DFT results

## SnAgNa2Br5 (Cmc21)
r2SCAN+rVV10 results
mean Na Bader volume: 10.9 Å3
mean Ag Bader volume: 23.1 Å3
mean Sn Bader volume: 22.7 Å3
mean Br Bader volume: 39.1 Å3

## Ir3RhK4Se8 (R-3m)
DFT (r2SCAN) results
mean K Bader volume: 20.7 Å3
mean Rh Bader volume: 16.7 Å3
mean Ir Bader volume: 18.8 Å3
mean Se Bader volume: 26.3 Å3

## BaPdCuGa2 (P4/nmm)
DFT (r2SCAN) results
mean Ba Bader volume: 25.9 Å3
mean Pd Bader volume: 21.7 Å3
mean Cu Bader volume: 19.6 Å3
mean Ga Bader volume: 19.3 Å3

## Zn3Co2Fe12O24 (Imm2)
r2SCAN+U results
mean Zn Bader volume: 11.0 Å3
mean Co Bader volume: 9.9 Å3
mean Fe Bader volume: 7.5 Å3
mean O Bader volume: 12.8 Å3

## CuAuZn2 (Pmmn)
DFT (r2SCAN) results
mean Cu Bader volume: 12.5 Å3
mean Au Bader volume: 20.0 Å3
mean Zn Bader volume: 11.9 Å3

## V2Hf4C3S3 (C2/c)
DFT (r2SCAN) results
mean Hf Bader volume: 11.8 Å3
mean V Bader volume: 9.6 Å3
mean C Bader volume: 13.6 Å3
mean S Bader volume: 19.9 Å3

## C18H32O22Y2 (P-1)
r2SCAN+rVV10 results
mean Y Bader volume: 12.0 Å3
mean H Bader volume: 3.4 Å3
mean C Bader volume: 9.8 Å3
mean O Bader volume: 16.9 Å3

## ZrNi3P2 (C2/m)
DFT (r2SCAN) results
mean Zr Bader volume: 13.1 Å3
mean Ni Bader volume: 10.7 Å3
mean P Bader volume: 15.0 Å3

## ScTiIn2 (P4/mmm)
DFT (r2SCAN) results
mean Sc Bader volume: 12.7 Å3
mean Ti Bader volume: 15.6 Å3
mean In Bader volume: 27.5 Å3

## Hf2PdPt3 (Pmc21)
DFT (r2SCAN) results
mean Hf Bader volume: 12.0 Å3
mean Pd Bader volume: 17.1 Å3
mean Pt Bader volume: 19.9 Å3

## CrBeCe3S7 (P63)
DFT (r2SCAN) results
mean Ce Bader volume: 20.1 Å3
mean Be Bader volume: 2.0 Å3
mean Cr Bader volume: 9.5 Å3
mean S Bader volume: 27.0 Å3

## K3BiSe3 (P213)
r2SCAN+rVV10 results
mean K Bader volume: 21.8 Å3
mean Bi Bader volume: 32.7 Å3
mean Se Bader volume: 43.0 Å3

## Co6IrPt (P-6m2)
DFT (r2SCAN) results
mean Co Bader volume: 10.1 Å3
mean Ir Bader volume: 17.1 Å3
mean Pt Bader volume: 17.1 Å3

## Co5Zr3B2 (P4/mbm)
DFT (r2SCAN) results
mean Zr Bader volume: 13.0 Å3
mean Co Bader volume: 13.6 Å3
mean B Bader volume: 8.9 Å3

## perovskite PdLaO3
DFT (r2SCAN) results
mean La Bader volume: 17.6 Å3
mean Pd Bader volume: 11.9 Å3
mean O Bader volume: 11.8 Å3

## PdCo4Hf (F-43m)
DFT (r2SCAN) results
mean Hf Bader volume: 12.7 Å3
mean Co Bader volume: 12.0 Å3
mean Pd Bader volume: 17.1 Å3